First-principles data

Within rev-vdW-DF2, cyclo[CH(SiI)CHCHCHCH] adsorbed on Si-terminated Mo5Si3(110) (remark: a bond is so stretched that an adsorbate may be little more than its pieces) is found to have a shortest I–Mo bond length between adsorbate and surface of 2.85 Å, a shortest Si_ads–Si_surf distance of 2.35 Å, a shortest Si–Mo bond length between adsorbate and surface of 2.59 Å, a shortest C–Mo bond length between adsorbate and surface of 2.54 Å, a shortest C–Si bond length between adsorbate and surface of 1.92 Å and a silicon–carbon bond length in the adsorbate of 1.93 Å.